Computed values

| compound | space group | method | formation energy [eV/atom] |
|---|---|---|---|
| Al2 Ga1 Ru2 | I4mm | r2SCAN meta-GGA | -0.64 |
| P3 V5 | P63/mcm | r2SCAN meta-GGA | -0.85 |
| Co3 Ge2 Y1 | P6/mmm | GGA-PBE | -0.47 |
| As1 Rh1 Te1 | P213 | r²SCAN+D4 | -0.57 |